Computed values

At the transition-state theory on rev-vdW-DF2//r2SCAN+rVV10 level, the reaction Mo(CO)6 → Mo(CO)5* + CO at a full inhibitor layer of butyl(dimethylamino)dimethylsilane (bound by SiMe2(nBu)(NMe2) + H* → SiC6H15* + C2H7N; 2.1 per nm²), less one molecule per cell, on amorphous SiO₂ surface with an OH density of 4.1 nm⁻² (1.45 nm² cell, gas at 10 Pa) (remark: not checked against measurements; one patch of a glass that a learned potential made; the slab has a lower form; with estimated vibrations) shows an Arrhenius activation energy referenced to the adsorbed state at 250 °C of 1.39 eV, a log k (base 10, k in s⁻¹) for the surface reaction from the adsorbed state at 250 °C of -1.0, a log10(k_−1/s⁻¹) for the reverse step at 250 °C of 8.2, an Arrhenius activation energy for product desorption into the gas phase at 250 °C of 0.11 eV, a base-10 logarithm of the product desorption rate constant in s⁻¹ at 250 °C of 12.5 and a log10 of the reactive sticking coefficient at 250 °C of -14.0.

According to transition-state theory on r2SCAN+rVV10, the reaction [C6H5S]* + HfCp(NMe2)3 → NMe2* + [C6H5S]Hf(C5H5)(NMe2)2 (HfCp(NMe2)3 = (cyclopentadienyl)tris(dimethylamido)hafnium) at a full inhibitor layer of benzenethiol (bound by PhSH + NH2* → C6H5S* + NH3; 3.4 per nm²) on a-Si₃N₄ surface bearing 4.3 NH₂ groups and 4.3 NH groups per nm² (1.16 nm² cell, gas at 10 Pa) (remark: not checked against measurements; from a constrained structure, not a true saddle; its edge-sharing tetrahedra may be unusually reactive; one patch of a glass that a learned potential made; the slab has a lower form; with estimated vibrations) has an Arrhenius activation energy referenced to the adsorbed state at 250 °C of 5.67 eV, a log10 A (s⁻¹), reaction from the adsorbed state, 250 °C of 11.0, a log k (base 10, k in s⁻¹) for the surface reaction from the adsorbed state at 250 °C of -43.6 and a log10 of the reactive sticking coefficient at 250 °C of -56.7.

At the transition-state theory on optB88-vdW//r2SCAN+rVV10 level, the reaction Ti(NMe2)4 → C8H23N4Ti* + H* (by C-H scission; Ti(NMe2)4 = tetrakis(dimethylamido)titanium) at a full inhibitor layer of acetic acid (bound by AcOH → C2H3O2* + ½ H2; 7.6 per nm²), less one molecule per cell, on bare Ru(0001) (1.57 nm² cell, gas at 10 Pa) (remark: not checked against measurements; with estimated vibrations) shows an Arrhenius activation energy referenced to the adsorbed state at 250 °C of 1.19 eV, a log k (base 10, k in s⁻¹) for the surface reaction from the adsorbed state at 250 °C of -3.3 and a log10 of the reactive sticking coefficient at 250 °C of -16.0.